DFT results

## Sn3GeSi2N8 (space group Pm, no. 6), +1.6% (010) biaxial strain
PBE results
longest Si–X distance (X = first-shell neighbor): 1.846 Å
perpendicular strain ε_⊥ along the (010) normal: -0.696 %

## NbCu (space group R-3m)
PET-OMat-S (machine-learned potential) results
remark: without LO-TO splitting
highest phonon wavenumber at q = 0 (without LO–TO splitting): 221 cm^-1

## ScIn2AlO6 (space group R3, no. 146), R3 ordering, 58% unlike pairs
LAK results
remark: doubtful: it includes the strain energy of another functional's geometry
relative energy vs. the R3 ordering with 42% heteroatomic pairs: 8.985 meV/atom

## FeCoPdMn (space group Pmmm)
PET-OMat-S (machine-learned potential) results
formation energy from the elements: 0.00 eV per atom

## WMoSe2S2 (space group P-6m2, no. 187)
GFN1-xTB (tight binding) results
remark: doubtful: it relaxed to a cell whose proportions differ from the given one's by over 8%
volume: 18.2 Å³/atom

## MgZnTe2 (space group R3m, no. 160)
PBEsol results
volume: 30.6 Å³/atom

## Cu3In3Sn2 (space group P4mm)
PET-OMAD-S (machine-learned potential) results
remark: without LO-TO splitting
highest phonon wavenumber at q = 0 (without LO–TO splitting): 131 cm^-1

## TiW3N2 (space group Imm2, no. 44)
PET-OMat-S (machine-learned potential) results
formation energy from the elements: -0.43 eV per atom

## Pt4GeSi3 (space group Pm, no. 6), -0.5% [010] uniaxial strain
MACE-MPA-0 (machine-learned potential) results
E_strained − E_unstrained: 0.155 meV/atom
uniaxial stress (+ tensile, − compressive): -0.630 GPa

## TaNiSi2 (space group I4/mmm)
PET-OMat-S (machine-learned potential) results
formation energy from the elements: -0.18 eV per atom

## Sn3ZnO4, free-standing 2D crystal, +4.5% in-plane biaxial strain
PBE results
harmonic average of the effective mass of holes over crystal directions: 2.756 mₑ

## AgTaO3 (space group R-3c, no. 167), uniaxially strained by +4.5% along [1-100], zero transverse strain
PBEsol results
remark: doubtful
harmonic average of the effective mass of holes over crystal directions: 1.277 mₑ